Computed values

Within r²SCAN, RhO2 (Pa-3) is found to have a unit cell dimension a of 4.835 Å, a density ρ of 7.925 g/cm3, a mean nearest-neighbour distance of 1.981 Å and a minimum atomic pair distance r_min of 1.981 Å. Measurements on RhO2 (P42/mnm) find a density of 7.2 g/cm³.

NbMoAl2 (P4mm) was studied in SevenNet-l3i5 (machine-learned potential), where its Debye temperature ΘD from the average sound velocity equals 387.9 K.

Within GGA-PBEsol, Mg6InGa5 (C2/m) is found to have a DOS within ~0.4 eV of EF of 0.350 states/eV per atom.

Within TM, a neutral vacancy on the Rh sublattice in Ba3Rh2BiO9 (P-3m1) (supercell of 30 atoms) (remark: doubtful: the moment doesn't fit the electron count, so bands are partly filled on this k-mesh) is found to have a total magnetization of the cell of 6.786 μ_B and a maximum spin magnetic moment on a single atom of 1.338 μ_B.

Zr3CP (Cmcm) was studied in PET-MAD-S 1.6 (machine-learned potential), where its frequency of the lowest Γ-point optical mode (negative values denote imaginary frequencies) equals 117.6 1/cm.

Within LDA, a (110) slab of CaPtAs (Pmc21) (film thickness 3.9 Å) (remark: doubtful: it includes the strain energy of another functional's geometry) is found to have a γ_surf of 0.89 J/m².

The (10-11) surface of MgCoO3 (R-3) (8.1 Å film) was studied in HSE, where its electron affinity χ equals 3.77 eV.

Within HSE, the (10-11) surface of Sc6TaO12 (R-3) (11.8 Å film) is found to have a calculated bandgap of 0.00 eV.

TiSn3S4Te4 (C2) was studied in r2SCAN+SOC, where its DOS within ~0.4 eV of EF equals 0.349 states/eV per atom.

AuAg14Bi (Amm2) was studied in r²SCAN, where its DOS within ~0.4 eV of EF equals 0.286 states/eV per atom.

Within LDA, Re on the Ta site in Ba3SrTa2O9 (P-3m1) (sublattice concentration 1/4) is found to have a calculated maximum gap around the Fermi energy of 1.778 eV and a calculated occupied-unoccupied gap of 0.000 eV.

Within HSE, a thin film exposing the (001) face of LaCuIn2 (thickness: approx. 11 Å, indexing: ordered cell, substitution: Ga for outermost In) is found to have a work function φ of 3.95 eV.

ordered NbMo3.5W2.5 (Pm) was studied in PET-MAD-S 1.6 (machine-learned potential), where its B0 equals 195 GPa.

Within r²SCAN, a (101) slab of CaWO4 (I41/a) (film thickness 14.2 Å) (remark: doubtful: the cell isn't fully relaxed) is found to have a γ_surf of 0.70 J/m².

A (11-20) slab of Sc2SbSe (P-6m2) (film thickness 3.9 Å) was studied in GGA-PBEsol, where its work function φ equals 4.31 eV.

Within SCAN+rVV10, a neutral Se vacancy (site 1 of 4) in TiMo3S4Se4 (P3m1) (36-atom cell, from the pure elements) (remark: doubtful: it includes the strain energy of another functional's geometry) is found to have a defect formation energy of 3.02 eV.

Within r2SCAN+D3(BJ), In2Se3S2 (Cm) is found to have a ΔEf of -0.39 eV/atom.

Within BLYP+D3(BJ), a (11-20) slab of ordered In0.25Ga0.5Al0.25P (P3m1) (film thickness 7.8 Å) is found to have an electron affinity χ of 3.31 eV.

Sr on the Rb site in Rb2TeO2F4 (I4/m) (sublattice concentration 1/8) was studied in HSE (remark: doubtful: it includes the strain energy of another functional's geometry), where its substitution energy E_sub equals -0.68 eV.

Within r²SCAN, Ti4N (Cmmm) is found to have a unit cell dimension a of 6.927 Å, a b-axis length of 6.976 Å, a lattice constant c of 3.017 Å, a density ρ of 4.681 g/cm3, a mean nearest-neighbour distance of 2.063 Å and a mean nearest-neighbour distance of Ti of 2.065 Å.

A (110) slab of Ti4TaCo5 (P4/mmm) (film thickness 8.2 Å) was studied in GGA-PBEsol, where its γ_surf equals 2.10 J/m².

Within GGA-PBEsol, a (10-10) slab of LiGaPb2O6 (P-31m) (film thickness 9.3 Å) is found to have an electron affinity χ of 5.80 eV.

Within r²SCAN, SrAuP (I41md) is found to have a DOS within ~0.2 eV of EF of 0.193 states/eV per atom.

Within Stillinger-Weber (force field), HgZn2S3 (P21) is found to have a frequency of the lowest Γ-point optical mode (negative values denote imaginary frequencies) of 52.87 1/cm.

The (010) surface of HfNb2MoC4 (C2/m) (7.9 Å film) was studied in HSE, where its work function φ equals 3.63 eV.

A neutral Pb-on-S antisite (site 2 of 3) in Pb5CdS6 (P-3m1) (supercell of 36 atoms) was studied in LDA (remark: doubtful: the moment doesn't fit the electron count, so bands are partly filled on this k-mesh), where its total magnetization of the cell equals 0.676 μ_B and its maximum spin magnetic moment on a single atom equals 0.310 μ_B.

Within MACE-MPA-0 (machine-learned potential), CdHgOSe (Pca21) is found to have a B0 of 63 GPa.

ordered HfSSe0.25Te0.75 (P3m1) was studied in HSE12s, where its DOS within ~0.4 eV of EF equals 0.182 states/eV per atom.

The (010) surface of Na2HOBr (P21/m) (5.6 Å film) was studied in r²SCAN, where its electron affinity χ equals 1.61 eV.

Ti5Ru4Zn (P4/mmm) was studied in GGA-PBEsol, where its frequency of the lowest Γ-point optical mode (negative values denote imaginary frequencies) equals 71.43 1/cm.

B on the N site in Hf3AlN (Cmcm) (sublattice concentration 1/6) was studied in HSE, where its substitution energy E_sub equals 2.50 eV.

Within HSE, Cu2HgSiS4 (Pmn21) is found to have a mean atomic volume of 19.5 Å3/atom.